Simulation summary

compound	space group	theory	result
rhombohedral ordered Mg0.2Cd0.4Zn0.4S	R3m	PET-OMat-S (machine-learned potential)	VRH shear modulus G 22.46 GPa; VRH Young's modulus 59.67 GPa; elastic stiffness c11 87.03 GPa; elastic stiffness c12 43.72 GPa; elastic stiffness c13 38.58 GPa; elastic stiffness c33 106.4 GPa
trigonal NbWS2Se2	P3m1	PBE+D3(BJ)	length of lattice vector a 3.286 Å; c lattice constant 12.31 Å; density ρ 7.197 g/cm^3; ⟨dNN⟩ 2.479 Å